First-principles data

BaGa₂Ir (R3̄m, #166); DFT (LDA) (remark: doubtful: it includes the strain energy of another functional's geometry); formation energy -0.48 eV per atom